tetragonal Co$_2$Ir [No. 139] was studied in MACE-MPA-0 (machine-learned potential) (remark: not the ground state), where its bulk modulus equals 254 GPa. monoclinic Ga$_7$P$_4$Sb$_3$ [No. 8] (ordered, space group Cm, 48% unlike pairs) was studied in DFT (PBE), where its density equals 4.750 g/cm³, its mean distance to the nearest neighbour equals 2.446 Å, its lattice constant a equals 13.58 Å, its lattice constant b equals 4.107 Å, its lattice constant c equals 12.31 Å and its β of the conventional cell equals 95.68 °.